DFT results

Task: estimate the DFT (PBEsol) result for PbSi4O9 in C2.
Answer: low-frequency dielectric constant 12.9

Task: estimate the PET-MAD-S 1.6 (machine-learned potential) result for Zr2MoN in Immm.
Answer: G_VRH 45.84 GPa, isotropic Young's modulus in the Voigt–Reuss–Hill (VRH) scheme 124.3 GPa, Voigt-Reuss-Hill Poisson ratio ν_VRH 0.355, longitudinal sound speed in the polycrystalline material 5.259 km s⁻¹, polycrystalline transverse sound velocity 2.490 km s⁻¹ and elastic Debye temperature θ_D 328.2 K